fifth transition state in the aqueous oxidation of the Cd-Se bond of Cd(OH)(H2O)2-SeH (a cluster model of CdSe) by Br2, 3 further explicit waters, etchant at 1 mol/L, multistep oxidation; at this point: Cd-Se breaks by B3LYP-D4/C-PCM (remark: the vibrations don't confirm a saddle) → Cd-Se distance (bond to the leaving group) 3.168 Å, magnitude of the imaginary frequency 17 cm-1